[vdW-DF2] TiOsP [P-62m], -3% biaxial strain in the (10-10) plane, other dimensions held: ΔE vs. the undeformed cell = 40.73 meV per atom, mean in-plane stress σ∥ (positive = tensile) = -15.77 GPa
[DFT-r2SCAN] YSc₂N₃ [C2/m], under biaxial strain of +1.5% in the (001) plane: ΔE vs. the undeformed cell = 7.625 meV per atom, mean in-plane stress σ∥ (positive = tensile) = 6.367 GPa
[Stillinger-Weber (force field)] Cd₂Zn₃SeTe₄ [R3m], -2.4% uniaxial strain parallel to [11̄00]: ΔE vs. the undeformed cell = 3.245 meV per atom, longitudinal stress in uniaxial tension (+) or compression (−) = -1.417 GPa
[PET-OMat-S+D3(BJ) (machine-learned potential)] BaSrTi₂O₆ [Pmm2], under biaxial strain of +1% in the (100) plane, other dimensions fixed: ΔE vs. the undeformed cell = 2.244 meV per atom, mean in-plane stress σ∥ (positive = tensile) = 2.774 GPa
[DFT-PBEsol] Ag2S [Cmcm], -1.5% uniaxial strain along [100]: ΔE vs. the undeformed cell = 0.376 meV per atom, longitudinal stress in uniaxial tension (+) or compression (−) = -0.489 GPa
[PET-OMat-S (machine-learned potential)] AlN, +2% uniaxial strain parallel to [0001]: ΔE vs. the undeformed cell = 4.358 meV per atom, longitudinal stress in uniaxial tension (+) or compression (−) = 6.657 GPa
[DFT-PBEsol] CdSiMoO6 [P312], +3.6% uniaxial strain along [1-100]: ΔE vs. the undeformed cell = 8.248 meV per atom, longitudinal stress in uniaxial tension (+) or compression (−) = 6.688 GPa
[PBE+D3(BJ)] In₃GaTe₂Se₂ [P3m1], -0.5% uniaxial strain parallel to [11̄00]: ΔE vs. the undeformed cell = 0.172 meV per atom, longitudinal stress in uniaxial tension (+) or compression (−) = -0.277 GPa
[DFT-PBEsol] ordered PtS₀.₅Se₁.₅, atomically thin sheet, +1% in-plane biaxial strain: ΔE vs. the undeformed cell = 2.203 meV per atom, average in-plane stress (tensile positive) = 0.952 N/m
[DFT-PBE] In4BP5 [Cm], +1% biaxial strain in the (001) plane: ΔE vs. the undeformed cell = 1.568 meV per atom, mean in-plane stress σ∥ (positive = tensile) = 1.135 GPa
[PET-OMat-S (machine-learned potential)] NaTlO [P6₃mc], under biaxial strain of -0.5% in the (0001) plane: ΔE vs. the undeformed cell = 0.262 meV per atom, mean in-plane stress σ∥ (positive = tensile) = -0.399 GPa
[PET-OMAD-S (machine-learned potential)] ordered Mg₀.₃₇₅Zn₀.₆₂₅S [Pm], under biaxial strain of +1% in the (100) plane: ΔE vs. the undeformed cell = 1.380 meV per atom, mean in-plane stress σ∥ (positive = tensile) = 1.085 GPa
[SevenNet-l3i5 (machine-learned potential)] MgInAlO₄ [R3m], +1% uniaxial strain parallel to [0001]: ΔE vs. the undeformed cell = 0.649 meV per atom, longitudinal stress in uniaxial tension (+) or compression (−) = 1.818 GPa
[DFT-PBEsol] RhPtO₄ [Cmmm], +1.5% uniaxial strain parallel to [010]: ΔE vs. the undeformed cell = 2.447 meV per atom, longitudinal stress in uniaxial tension (+) or compression (−) = 5.341 GPa
[PET-MAD-S 1.6 (machine-learned potential)] rock salt HfC [Fm3̄m], under biaxial strain of +1% in the (110) plane: ΔE vs. the undeformed cell = 3.798 meV per atom, mean in-plane stress σ∥ (positive = tensile) = 4.833 GPa
[DFT-PBEsol] alpha-cristobalite GeO₂, under biaxial strain of +0.8% in the (110) plane: ΔE vs. the undeformed cell = 0.026 meV per atom, mean in-plane stress σ∥ (positive = tensile) = 0.333 GPa
[MACE-MPA-0 (machine-learned potential)] ScInGa₂O₆ [R3], -2.4% uniaxial strain parallel to [11̄00]: ΔE vs. the undeformed cell = 4.167 meV per atom, longitudinal stress in uniaxial tension (+) or compression (−) = -4.963 GPa
[CHGNet 0.3.0 (machine-learned potential)] BaYCuCoO₅ [P4mm], +1% uniaxial strain parallel to [100]: ΔE vs. the undeformed cell = 0.414 meV per atom, longitudinal stress in uniaxial tension (+) or compression (−) = 0.963 GPa
[rigid-ion Morse (force field)] BaSrZr₂O₆ [Amm2], +2.4% uniaxial deformation along [001], cell otherwise fixed (remark: doubtful): ΔE vs. the undeformed cell = 7.726 meV per atom, longitudinal stress in uniaxial tension (+) or compression (−) = 6.897 GPa
[DFT-PBEsol] ordered In₀.₈Ga₀.₂Sb [Imm2], +1.2% shear deformation between [010] and [100]: ΔE vs. the undeformed cell = 0.192 meV per atom, tangential stress = 0.166 GPa
[GFN1-xTB (tight binding)] In₄Al₃P₃As₄ [R3m], under biaxial strain of -0.5% in the (0001) plane: ΔE vs. the undeformed cell = 0.412 meV per atom, mean in-plane stress σ∥ (positive = tensile) = -0.505 GPa
[rigid-ion Morse (force field)] Ba₂ZrTiO₆ [P4/mmm], under biaxial strain of +3% in the (110) plane: ΔE vs. the undeformed cell = 20.60 meV per atom, mean in-plane stress σ∥ (positive = tensile) = 7.509 GPa
[MEAM (force field)] NiCu₃ [R3̄m], under biaxial strain of +2% in the (0001) plane, other dimensions fixed: ΔE vs. the undeformed cell = 9.801 meV per atom, mean in-plane stress σ∥ (positive = tensile) = 6.396 GPa
[RPBE] 4H-SiC, under biaxial strain of +1.6% in the (0001) plane: ΔE vs. the undeformed cell = 9.396 meV per atom, mean in-plane stress σ∥ (positive = tensile) = 8.490 GPa